Calculated properties

According to r²SCAN, the W₂B(101) surface (space group I4/mcm, No. 140) has a specific surface energy of 3.5 J m⁻².
At the r2SCAN+rVV10 level, the (100) surface of CdIn (space group P4/mmm) shows a specific surface energy of 0.6 J m⁻².
According to r2SCAN+rVV10, the (102) surface of TlSn2Br5 (space group I4/mcm) has a specific surface energy of 0.2 J m⁻².
At the r²SCAN level, the SnFe₈(022̄1) surface (space group R3̄, No. 148) shows a specific surface energy of 2.1 J m⁻².
At the r²SCAN level, the Gd₂SrO₄(001) surface (space group Pnma, No. 62) shows a specific surface energy of 0.9 J m⁻².
At the r2SCAN+rVV10 level, the Ta₅SiSb₂(100) surface (space group I4/mcm, No. 140) shows a specific surface energy of 1.8 J m⁻².
At the r²SCAN level, the Ir₂BaSi₂(011) surface (space group P2₁/c, No. 14) shows a specific surface energy of 1.2 J m⁻².
According to r²SCAN, the Zn₃PrP₃(202̄1) surface (space group P6₃/mmc, No. 194) (remark: may be polar) has a specific surface energy of 0.8 J m⁻².
According to r2SCAN+rVV10, the CuSb₂(111) surface (space group Fm3̄m, No. 225) has a specific surface energy of 0.6 J m⁻².
According to r2SCAN+rVV10, the (010) surface of Cs2RbAsTe3 (space group C2/c) has a specific surface energy of 0.2 J m⁻².
According to r2SCAN+rVV10, the Ga₂TlRbTe₃(111̄) surface (space group C2/m, No. 12) has a specific surface energy of 0.4 J m⁻².
At the r²SCAN level, the Cu₂LaBS₄(112̄2) surface (space group P3₁21, No. 152) shows a specific surface energy of 0.6 J m⁻².
According to r²SCAN, the SnLa₂Te(210) surface (space group P4/mmm, No. 123) has a specific surface energy of 0.7 J m⁻².
According to r2SCAN+rVV10, the Sn₂SeS(010) surface (space group Pmc2₁, No. 26) has a specific surface energy of 0.4 J m⁻².
At the r²SCAN level, the (001) surface of Fe7Ga5Al19 (space group Pm) (no spin) (remark: may be polar) shows a specific surface energy of 1.5 J m⁻².
According to r2SCAN+rVV10, the KCsAs(001) surface (space group P4/mbm, No. 127) has a specific surface energy of 0.3 J m⁻².
According to r²SCAN, the Ga₂Zn₄As₃I₅(010) surface (space group Pmm2, No. 25) (different surface termination) (remark: may be polar) has a specific surface energy of 0.5 J m⁻².
According to GGA-PBEsol, the LaBa₂As₂Cl(0001) surface (space group P3̄m1, No. 164) has a specific surface energy of 0.3 J m⁻².
At the r²SCAN level, the TiHfO₄(101) surface (space group Pca2₁, No. 29) shows a specific surface energy of 1.3 J m⁻².
According to r2SCAN+rVV10, the (110) surface of Ga3N2O2F11 (space group C2/m) has a specific surface energy of 0.3 J m⁻².
According to r2SCAN+rVV10, the (10-1) surface of Rb4Te3S3 (space group P1) has a specific surface energy of 0.3 J m⁻².
At the GGA-PBEsol level, the Mo₂Ca₂C₃(201̄) surface (space group C2/m, No. 12) shows a specific surface energy of 1.2 J m⁻².
At the r²SCAN level, the (001) surface of Mn4CuGa2 (space group I4/mmm) shows a specific surface energy of 1.5 J m⁻².
According to r²SCAN, the Nb₁₉Ge₅(012) surface (space group Pmmm, No. 47) has a specific surface energy of 2.3 J m⁻².
According to r²SCAN, the (20-21) surface of Ti3Mn3GaGe2 (space group P-62m) has a specific surface energy of 1.8 J m⁻².
At the r2SCAN+rVV10 level, the ZnCdAs₄(010) surface (space group F222, No. 22) (remark: may be polar) shows a specific surface energy of 1.0 J m⁻².
At the r2SCAN+rVV10 level, the (101) surface of YAlSe2S (space group Pnma) shows a specific surface energy of 0.8 J m⁻².
According to r²SCAN, the TiNi₇Li₃O₁₁(11̄0) surface (space group P1, No. 1) has a specific surface energy of 1.3 J m⁻².
At the r2SCAN+U level, the (0001) surface of MgFeScO4 (space group R3m) (remark: may be polar) shows a specific surface energy of 1.5 J m⁻².
At the r2SCAN+rVV10 level, the (101) surface of MgAl2Te4 (space group I-42m) shows a specific surface energy of 0.5 J m⁻².
According to r²SCAN, the (001) surface of SrTiN2 (space group P4/nmm) has a specific surface energy of 0.8 J m⁻².
At the r²SCAN level, the Ta₃B₄(101) surface (space group Immm, No. 71) shows a specific surface energy of 2.9 J m⁻².